First-principles data

Within r²SCAN, the (110) surface of NdCu4Al8 (space group I4/mmm) (ending in 2 Al over 2 Al and 2 Cu) is found to have a workfunction of 4.42 eV.
Within r²SCAN, the (110) surface of BiRuO4 (space group C2/c) (ending in O over Bi, from the bulk band edges) is found to have an ionisation energy of 5.43 eV.
Within r²SCAN, Bi2O2Te (space group #139) is found to have an atomic volume of 20.4 A^3/atom.
Within HSE06, Te_i in Cd3ZnTe4 (cadmium zinc telluride) (space group #121) is found to have a (+1/0) level relative to the valence band maximum of 0.33 eV and a (+1/0) level's depth below the conduction band minimum of 1.38 eV.
The (20-1) surface plane of Tc2P3 (technetium phosphide) (space group #12) (P-terminated, with Tc beneath and, on the other side, TcP-terminated, with TcP beneath) was studied in r²SCAN, where its mean surface energy γ equals 1.96 J/m2 and its mean tensile surface stress τ (in-plane average) equals 1.2 N/m.
Sm on Cu's site in 2H-CuAlO2 (space group P63/mmc) (in the growth that favours it most) was studied in r2SCAN with HSE06 band edges, where its formation energy in the +2 charge state with the Fermi level at the valence band maximum equals 2.27 eV, its formation energy in the +1 charge state with the Fermi level at the valence band maximum equals 4.61 eV and its formation energy in the 0 charge state with the Fermi level at the valence band maximum equals 7.86 eV.
The (201) surface of YCuSe2 (space group C2/m) (ending in CuSe over Y, from the bulk band edges) was studied in r²SCAN, where its ionisation energy equals 4.65 eV.
The (001) surface plane of Y-Pt-Zn compound YPtZn (space group #62) (Zn-terminated, with Pt beneath) was studied in r²SCAN, where its E_surf equals 1.51 J/m2.